Y5Rh2Sn (Fmmm), point defect Vac_Sn (q = 0), 32-atom cell by SCAN+rVV10 → near-Fermi-level density of states (DOS, window half-width ≈ 0.4 eV) 0.863 states/eV per atom
Hf5Te4 (I4/m), point defect Ag_Hf (13-fold site), 1 in 15 by HSE06 → near-Fermi-level density of states (DOS, window half-width ≈ 0.4 eV) 0.478 states/eV per atom
Ca2Pd4SnGe3 (C222) by PBEsol → near-Fermi-level density of states (DOS, window half-width ≈ 0.4 eV) 0.464 states/eV per atom
fluorite-type AuIn2, point defect Ru_In, 12.5% Ru by optB88-vdW → near-Fermi-level density of states (DOS, window half-width ≈ 0.4 eV) 0.593 states/eV per atom, spin polarization near the Fermi level -19.18 %, largest local magnetic moment (spin contribution) 1.313 μ_B
Ti4SnSiN2 (P-6m2), point defect P_N, 1 in 8 by PBEsol → near-Fermi-level density of states (DOS, window half-width ≈ 0.4 eV) 0.598 states/eV per atom
ordered W0.6875Mo0.3125 (Pm), point defect Vac_Mo (q = 0) (site 3 of 4), 32-atom cell by r²SCAN+D3(BJ)-ATM → near-Fermi-level density of states (DOS, window half-width ≈ 0.4 eV) 0.469 states/eV per atom
L12 NbRh3, point defect Pt_Rh, 16.7% Pt by PBEsol (remark: doubtful: the average over energy may be far from the value at the Fermi level itself, and can even change the other way) → near-Fermi-level density of states (DOS, window half-width ≈ 0.4 eV) 0.589 states/eV per atom
PbTe3 (P4/nmm), Cl substituting for Te (next to 6 Te), 1 in 24 by LDA → near-Fermi-level density of states (DOS, window half-width ≈ 0.4 eV) 0.454 states/eV per atom